DFT results

NbMoSe2Te2 in P3m1, #156, vanadium-for-molybdenum substitution, 1 in 4 by DFT (PBE) (remark: doubtful: it includes the strain energy of another functional's geometry) -> ΔE_sub -0.1 eV
In2GaAlO6 in R3, #146, lead-for-gallium substitution, 1 in 4 by DFT (PBE) (remark: doubtful) -> ΔE_sub 3.6 eV
ordered Sn0.5Ge0.5 in P3m1, #156, lead-for-tin substitution, 1 in 18 by SevenNet-0 (machine-learned potential) -> ΔE_sub 0.4 eV
Zn6S5Te in P3m1, #156, antimony-for-zinc substitution (site 2 of 6), 1 in 18 by DFT (PBE) -> ΔE_sub 3.0 eV
YCI, bromine-for-iodine substitution in a sheet, 1 in 8 by revPBE (remark: doubtful: it includes the strain energy of another functional's geometry) -> ΔE_sub -0.6 eV
NiCu2Li in P4/mmm, #123, magnesium-for-lithium substitution, 1 in 8 by DFT (PBE) (remark: doubtful: it includes the strain energy of another functional's geometry) -> ΔE_sub 0.0 eV
HfTi2NbN4 in P3m1, #156, zirconium-for-titanium substitution (site 1 of 2), 1 in 8 by SevenNet-l3i5 (machine-learned potential) -> ΔE_sub 0.1 eV
Nb2WCN2 in Amm2, Ta substituting for Nb (next to 2 C and 4 N), 1 in 10 by SevenNet-l3i5 (machine-learned potential) -> ΔE_sub -0.2 eV
Ag3Sb in Pmm2, #25, cadmium-for-silver substitution (site 3 of 3), 1 in 24 by PET-OMAD-S (machine-learned potential) -> ΔE_sub -0.1 eV
ordered Sn0.25Ge0.125Si0.625 in Cmm2, #35, antimony-for-silicon substitution (site 3 of 3), 1 in 20 by DFT (PBEsol) -> ΔE_sub 0.6 eV
ScSnSe2I in I-4m2, #119, aluminum-for-tin substitution, 1 in 5 by DFT (PBEsol) (remark: doubtful: it includes the strain energy of another functional's geometry) -> ΔE_sub -0.1 eV
SnSi5C6 in P3m1, #156, phosphorus-for-carbon substitution (site 6 of 6), 1 in 24 by SevenNet-0 (machine-learned potential) -> ΔE_sub 0.9 eV
HfZrWMo3 in R3m, #160, tantalum-for-molybdenum substitution, 1 in 12 by r2SCAN meta-GGA (remark: doubtful: it includes the strain energy of another functional's geometry) -> ΔE_sub 0.0 eV
Pb2SnTiO6 in P4mm, #99, tantalum-for-tin substitution, 1 in 4 by DFT-LDA (remark: doubtful: it includes the strain energy of another functional's geometry) -> ΔE_sub -4.2 eV
AuGa2 in Fm-3m, Hg substituting for Ga, 1 in 16 by MACE-MPA-0 (machine-learned potential) -> ΔE_sub 0.6 eV
BaCd2CTe in P3m1, #156, iodine-for-tellurium substitution, 1 in 6 by SevenNet-0+D3(BJ) (machine-learned potential) -> ΔE_sub -0.5 eV
Ga4Se3S in P3m1, N substituting for S, 1 in 4 by MACE-MPA-0+D3(BJ) (machine-learned potential) -> ΔE_sub 2.3 eV
In4Sn3Pb in I-42m, #121, aluminum-for-lead substitution, 1 in 4 by r²SCAN+rVV10 (remark: doubtful: it includes the strain energy of another functional's geometry) -> ΔE_sub 0.5 eV
MgAl2O4 in Imma, #74, zinc-for-aluminum substitution (6-fold site), 1 in 8 by MACE-MPA-0 (machine-learned potential) -> ΔE_sub 4.9 eV
SiO2 in C2, Ga substituting for Si (site 2 of 3), 1 in 8 by MACE-MPA-0 (machine-learned potential) -> ΔE_sub 4.5 eV
NbRuAl2 in I-4m2, #119, copper-for-ruthenium substitution, 1 in 8 by DFT (PBEsol) -> ΔE_sub 1.1 eV
Mg2TiGeO6 in R3, #146, silicon-for-titanium substitution, 1 in 4 by PET-OMat-S (machine-learned potential) -> ΔE_sub 1.3 eV
BiSb2Te3 in P3m1, Se substituting for Te (site 2 of 6), 1 in 18 by MACE-MPA-0+D3(BJ) (machine-learned potential) -> ΔE_sub -0.2 eV
TaWSi2C4 in P3m1, #156, phosphorus-for-carbon substitution (next to 3 Si and 1 Ta), 1 in 16 by DFT (PBE) -> ΔE_sub -0.4 eV
wurtzite InN in P63mc, Si substituting for N, 1 in 18 by DFT (PBE) (remark: doubtful: it includes the strain energy of another functional's geometry) -> ΔE_sub 2.8 eV
InGaSeTe in R3m, #160, arsenic-for-selenium substitution, under -2.4% of biaxial strain in the (0001) plane (on the ordered crystal's own axes), 1 in 7 by PBE+D3(BJ) -> ΔE_sub 1.4 eV
Zr4CN3 in Cmmm, #65, oxygen-for-nitrogen substitution (site 2 of 2), 1 in 12 by MACE-MPA-0 (machine-learned potential) -> ΔE_sub -1.9 eV
θ-TaN, hafnium-for-tantalum substitution, 1 in 18 by PET-OMAD-S (machine-learned potential) -> ΔE_sub -0.6 eV
LiRh2Si2 in P4/mbm, #127, indium-for-silicon substitution, 1 in 12 by PET-OMAD-S (machine-learned potential) -> ΔE_sub 1.3 eV
ordered In0.5Ga0.5Sb in P3m1, #156, zinc-for-indium substitution, 1 in 9 by r²SCAN+rVV10 -> ΔE_sub 0.3 eV
In7Te10 in R32, #155, antimony-for-tellurium substitution (site 2 of 5), 1 in 20 by AM05 (remark: doubtful: it includes the strain energy of another functional's geometry) -> ΔE_sub 0.7 eV
KInTe2 in I4/mcm, #140, zinc-for-indium substitution, 1 in 8 by DFT-LDA (remark: doubtful: it includes the strain energy of another functional's geometry) -> ΔE_sub 0.9 eV